Calculated properties

compound, space group, case, theory, remark, unpaired electrons (charge +3), unpaired electrons (charge +2), unpaired electrons (charge +1), unpaired electrons (charge 0), unpaired electrons (charge -1)
Sr5Ge2N6, C2/c, N interstitial (N_i), r2SCAN with HSE06 band edges, further charges may be stable, 0.00, 1, 2, 1, 0.00